crystal & space group & case & theory & remark & highest optical phonon frequency at Γ [1/cm] \\
\hline
HgZnSTe & I2$_{1}$2$_{1}$2$_{1}$, orthorhombic & - & Stillinger-Weber (force field) & without LO-TO splitting & 418 \\
Sn2SiC & P3m1 & +2% uniaxial strain along [0001], other dimensions held & PBEsol & without LO-TO splitting & 512 \\